DFT results

[r2SCAN+rVV10] polar orthorhombic (Pca21) HfO2 with Y on 6.25% of the cation sites and compensating vacancies on 1.56% of the O sites, (111) film at -3% biaxial strain, one quasi-random Hf30Y2O63 cell, uniform polarization reversal through the tetragonal structure: mean anion displacement between the two polarization states, relative to the cations = 0.554 Å, path-averaged dynamical charge of the anion = -1.96 e
[HSE06 on r2SCAN geometries] amorphous Ga-Zn oxide (Ga:Zn = 1:1), O atom (bonded to 1 Ga and 2 Zn; 3.37 Å from the defect) at an O vacancy holding one H (charge +1; as H on metal; the missing O was bonded to 2 Ga and 1 Zn; nearest metals Ga at 1.8 Å, Zn at 2.0 Å, Ga at 2.8 Å, Ga at 3.5 Å and Ga at 3.6 Å) (remark: such values missed their lab check; a learned potential made the glass): ¹⁷O C_Q = -5.03 MHz
[RPBE on rescaled r2SCAN geometries] Ti5Si3 (pentatitanium trisilicide) (P6_3/mcm), boron trapped by the silicon vacancy, B next to 9 Ti, including the vacancy's formation, B taken from α-rhombohedral B, removed Si referred to the pure element (remark: not checked against measurements): solution energy without ZPE correction = 1.21 eV
[r2SCAN on r2SCAN+rVV10 geometries] N substituting for O at the 180° domain wall on (010) in ferroelectric orthorhombic (Pca2_1) HfO2, with the tetragonal pattern kept and the polar layers in register, at +1% biaxial strain across the polar axis, charge -1, defect at (0.25, 0.75, 0.25) of the non-polar parent's cell, 3-fold O site, one defect per 53 Å² of wall, wall moving with oxygen staying in its cation tetrahedron (remark: not checked against measurements; uncorrected for its images' field, which can attract the wall): energy barrier for the domain wall to step through the defect in the easier direction = 0.076 eV, activation energy for the domain wall to step through the defect (harder direction) = 0.084 eV, overall barrier to wall passage through the defect, lower-barrier direction = 0.433 eV, largest overall uphill energy for the domain wall to get past the defect, harder of the two directions = 0.433 eV